Simulation summary

We ran r²SCAN+rVV10 on amorphous Zn66W20In14 oxide (remark: a learned potential made the glass) and found that its dens. is 6.386 g/cm^3, its tensile modulus is 80.3 GPa, its average cation coordination number is 4.71, its bond length (mean) is 1.990 Å and its formation energy relative to the pure elements is -1.82 eV per atom.
We ran r²SCAN+rVV10 on amorphous Si₂₈.₄K₁₀O₆₁.₇ (remark: a learned potential made the glass) and found that its dens. is 2.267 g/cm^3, its tensile modulus is 42.0 GPa, its average cation coordination number is 4.68, its bond length (mean) is 2.088 Å and its formation energy relative to the pure elements is -2.86 eV per atom.
When amorphous Ga₁₀.₄Zn₁₀.₄Al₉.₆Sn₉.₆O₅₉.₈ is calculated with r2SCAN (remark: a learned potential made the glass), the static relative permittivity ε_r is 11.7.
We ran r2SCAN on amorphous GeTeSe (atomic ratio Ge:Te:Se = 25:27:48) (remark: a learned potential made the glass) and found that its static relative permittivity ε_r is 12.2.
We ran r²SCAN+rVV10 on amorphous Zn₁₅.₄In₁₃Si₁₂.₂O₅₉.₃ (remark: a learned potential made the glass) and found that its dens. is 4.894 g/cm^3, its tensile modulus is 85.0 GPa, its average cation coordination number is 4.57, its bond length (mean) is 1.952 Å and its formation energy relative to the pure elements is -2.14 eV per atom.
We ran r2SCAN on amorphous Si₂₈.₁La₉.₄O₄₆.₉N₁₅.₆ (remark: a learned potential made the glass) and found that its static relative permittivity ε_r is 11.7.
When amorphous SiSe (atomic ratio Si:Se = 37:63) is calculated with r²SCAN with HSE06's shift (remark: a learned potential made the glass; this method failed a lab check: Tauc gap, between like materials), the calculated optical band gap E_g from the Tauc plot is 2.41 eV.
When amorphous Ti₂₆.₈Nb₄Pb₂.₇O₆₆.₄ is calculated with r²SCAN with HSE06's shift (remark: a learned potential made the glass), the calculated optical band gap E_g from the Tauc plot is 3.92 eV and the optical constant n at 633 nm is 2.397.